First-principles data

ordered In0.5Ga0.5Se in Cm was studied in vdW-DF2, where its mean electron mass equals 0.07 m_e.
A sheet of Bi2Sb2SeTe5 in Pm (3 layers) was studied in r2SCAN+D3(BJ), where its mean electron mass equals 0.11 m_e.
Within DFT-LDA, ordered Mg0.5Cd0.5SnO3 in R3 is found to have a mean electron mass of 0.24 m_e.
Th2SeS5 in Pm was studied in r2SCAN+D3(BJ) (remark: doubtful), where its mean electron mass equals 0.57 m_e.
Within GGA-PBE, Cd2Zn4S3Te2Se in Cm (remark: doubtful: the gap is so narrow that the bands may be inverted) is found to have a mean electron mass of 0.09 m_e.
Al2In2GaP3As2 in Pm was studied in GGA-PBE, where its mean electron mass equals 0.12 m_e.
Within GGA-PBEsol, ordered Sn1.5Ge0.5SiN4 in Pm is found to have a mean electron mass of 0.24 m_e.
Ga2HfMoO8 in Cm was studied in SCAN, where its mean electron mass equals 2.16 m_e.
In the lab, MoS2 (P63/mmc) shows an electron mass of 0.85 m_e (approximate, electron-doped surface layer, density of order 1e13 cm-2, ARPES). Within r2SCAN meta-GGA, 3R-MoS2 in R3m is found to have a mean electron mass of 0.61 m_e.
HfSSe in Cm was studied in r2SCAN+D3(BJ) (remark: doubtful), where its mean electron mass equals 0.55 m_e.
Within r2SCAN meta-GGA, Sn5GeN8 in Pm is found to have a mean electron mass of 0.13 m_e.
Within r2SCAN meta-GGA, Ge2BiSb3Se8 in Cm (remark: doubtful: the gap is so narrow that the bands may be inverted) is found to have a mean electron mass of 0.11 m_e.
Within r2SCAN meta-GGA, CdTeMoO6 in P-421m is found to have a mean electron mass of 1.57 m_e.
Within GGA-PBEsol, BaSrHfTiO6 in Pmm2 is found to have a mean electron mass of 0.66 m_e.
Within DFT-LDA, SnGe2O6 in C222 is found to have a mean electron mass of 0.39 m_e.
Na2TeO3 (sodium tellurite) in P-3 was studied in SCAN, where its mean electron mass equals 1.08 m_e.